Computed values

When orthorhombic Ag2HfS3 (Cmce) is calculated with r²SCAN, the c-axis hole mass m_h,c is 0.40 m0, the b-axis hole effective mass is 0.45 m0 and the m_h* along a is 3.3 m0.

We ran r²SCAN on Y2GeMoO8 (I-4) and found that its hole eff. mass (ab plane) is 4.2 m0 and its c-axis hole mass m_h,c is 13 m0.

We ran r²SCAN+rVV10 on hexagonal Fr2NaBi (P63/mmc) and found that its hole eff. mass (ab plane) is 2.6 m0 and its c-axis hole mass m_h,c is 5.4 m0.

We ran r²SCAN+rVV10 on orthorhombic PTeCl9 (Ima2) and found that its c-axis hole mass m_h,c is 1.3 m0, its b-axis hole effective mass is 1.4 m0 and its m_h* along a is 4.0 m0.

When C10H15Br2N3Zn (P-1) is calculated with r²SCAN+rVV10, the effective hole mass along a direction tilted 12° from the normal to the b–c plane is 2.9 m0, the hole eff. mass (11° from ab-plane normal) is 5.2 m0 and the effective hole mass along a direction 12 degrees from the crystallographic b axis is 15 m0.

We ran r²SCAN+U on NiFeGaO4 (P4122) and found that its hole eff. mass (ab plane) is 4.0 m0 and its c-axis hole mass m_h,c is 2.0 m0.

When monoclinic Ac2OsO6 (P21/c) is calculated with r²SCAN, the b-axis hole effective mass is 4.6 m0, the m_h* along a is 5.8 m0 and the effective hole mass along the ab-plane normal is 14 m0.

We ran r²SCAN on monoclinic AcScGeO5 (C2/c) and found that its c-axis hole mass m_h,c is 0.79 m0, its b-axis hole effective mass is 16 m0 and its hole effective mass perpendicular to the bc plane is 24 m0.

When CaMgP2Se6 (R3) is calculated with r²SCAN+rVV10, the hole eff. mass (ab plane) is 1.1 m0 and the c-axis hole mass m_h,c is 38 m0.

When monoclinic MnPtPaO6 (C2/c) is calculated with r²SCAN, the b-axis hole effective mass is 1.2 m0, the effective hole mass along a direction tilted 11° from the c axis is 1.4 m0 and the effective hole mass along a direction tilted 11° from the normal to the b–c plane is 3.1 m0.

When rhombohedral Rb3Np3SnS8 (R-3m) is calculated with r²SCAN+rVV10, the hole eff. mass (ab plane) is 0.75 m0.

We ran r²SCAN on trigonal Cs3ScV2O8 (P-3m1) and found that its hole eff. mass (ab plane) is 5.1 m0 and its c-axis hole mass m_h,c is 3.9 m0.

When rhombohedral TiVMo2O6 (R3) is calculated with r²SCAN+U, the hole eff. mass (ab plane) is 7.2 m0 and the c-axis hole mass m_h,c is 3.2 m0.

When triclinic C19H13ClN2 (P-1) is calculated with r²SCAN+rVV10, the effective mass of holes in a direction inclined at 20° to [111] is 10 m0, the valence-band hole effective mass at an angle of 22° to a is 16 m0 and the effective mass of holes in a direction inclined at 8° to [01−1] is 30 m0.

When tetragonal CsN3 (I4/mcm) is calculated with r²SCAN, the hole eff. mass (ab plane) is 3.6 m0 and the c-axis hole mass m_h,c is 10 m0.

When monoclinic PbSnBr4 (P2/m) is calculated with r²SCAN+rVV10, the effective mass of holes in a direction inclined at 11° to [101] is 0.71 m0, the b-axis hole effective mass is 2.1 m0 and the effective mass of holes in a direction inclined at 21° to [10−1] is 2.8 m0.

We ran r²SCAN on orthorhombic Ca2Ga2O5 (Ima2) and found that its c-axis hole mass m_h,c is 0.40 m0 and its b-axis hole effective mass is 3.0 m0.

We ran r²SCAN on Ce4CmO10 (I4/mmm) and found that its hole eff. mass (ab plane) is 1.2 m0.

When tetragonal FePaGe2O8 (I-4m2) is calculated with r²SCAN+U, the hole eff. mass (ab plane) is 1.7 m0 and the c-axis hole mass m_h,c is 6.6 m0.

We ran r²SCAN on BaHfN2 (I-42d) and found that its hole eff. mass (ab plane) is 0.72 m0 and its c-axis hole mass m_h,c is 1.6 m0.

When LaFe4Cm3O12 (Pm) is calculated with r²SCAN+U, the b-axis hole effective mass is 4.2 m0, the effective mass of holes in a direction inclined at 3° to [101] is 4.8 m0 and the effective mass of holes in a direction inclined at 2° to [10−1] is 5.3 m0.

We ran r²SCAN on SrCe2ZnN4 (Cmcm) and found that its m_h* along a is 0.97 m0, its b-axis hole effective mass is 1.4 m0 and its c-axis hole mass m_h,c is 6.6 m0.

When triclinic C15H20O4S (P-1) is calculated with r²SCAN+rVV10, the valence-band hole effective mass at an angle of 10° to a is 8.5 m0.

When orthorhombic C2H12N6O6S2Zn (Fdd2) is calculated with r²SCAN+rVV10, the c-axis hole mass m_h,c is 12 m0, the b-axis hole effective mass is 17 m0 and the m_h* along a is 21 m0.

We ran r²SCAN+rVV10 on rhombohedral K3NaCe3S8 (R-3m) and found that its hole eff. mass (ab plane) is 5.1 m0 and its c-axis hole mass m_h,c is 8.7 m0.

We ran r²SCAN+rVV10 on monoclinic C15H12ClN3O5 (P21) and found that its m_h* along a is 1.6 m0.

We ran r²SCAN on monoclinic AuIrS2 (C2/c) and found that its effective hole mass along a direction tilted 4° from the c axis is 0.23 m0, its b-axis hole effective mass is 2.4 m0 and its effective hole mass along a direction tilted 4° from the normal to the b–c plane is 4.3 m0.

We ran r²SCAN on orthorhombic SrCdGa4O8 (Imm2) and found that its m_h* along a is 1.8 m0, its b-axis hole effective mass is 5.7 m0 and its c-axis hole mass m_h,c is 18 m0.

We ran r²SCAN+rVV10 on tetragonal Rb4H2S (I41/amd) and found that its hole eff. mass (ab plane) is 20 m0 and its c-axis hole mass m_h,c is 16 m0.

We ran r²SCAN on tetragonal Li2PrNpO2Se2 (P4mm) and found that its hole eff. mass (ab plane) is 23 m0 and its c-axis hole mass m_h,c is 19 m0.

We ran r²SCAN+rVV10 on tetragonal K2BiAlTe4 (I-42m) and found that its hole eff. mass (ab plane) is 0.99 m0 and its c-axis hole mass m_h,c is 0.23 m0.

When orthorhombic NaPdUS3 (Cmcm) is calculated with r²SCAN, the m_h* along a is 1.9 m0, the c-axis hole mass m_h,c is 2.3 m0 and the b-axis hole effective mass is 39 m0.